Formula, Space group, System, Theory, "E − E(P-6m2 order, 35% unlike pairs) [meV atom⁻¹]"
NbSeTe, "P-6m2, hexagonal", "ordering with P-6m2 symmetry, 30% of pairs unlike", PBE+D3(BJ), 1.002
bulk Janus 2H-MoSSe, -, -, PET-OMat-S+D3(BJ) (machine-learned potential), -2.287